Simulation summary

ZrTi3Se8 (space group R-3m), sheet, 2 layers; r²SCAN+D3(BJ); DOS within ~0.2 eV of E_F 0.136 states/eV per atom
(001)-oriented tetragonal Cu4 Mn1 Se4 surface (space group #121), 11.1 Å film; r2SCAN meta-GGA; DOS within ~0.2 eV of E_F 0.456 states/eV per atom; DOS spin polarization near E_F 65.19 %; max. atomic spin moment m_s 3.836 μB
PdAu4Ag4 (space group I4/mmm), (001) surface, 6.0 Å film; optPBE-vdW (remark: doubtful: the k-mesh, or the interpolation on it, may be too coarse); DOS within ~0.2 eV of E_F 0.326 states/eV per atom
In1 Pt5, slab model of the (010) surface, about 8 Å thick ({110} on the underlying cubic axes), with Rh for the outermost Pt; MS-PBEl; DOS within ~0.2 eV of E_F 1.162 states/eV per atom; DOS spin polarization near E_F 5.24 %; max. atomic spin moment m_s 0.492 μB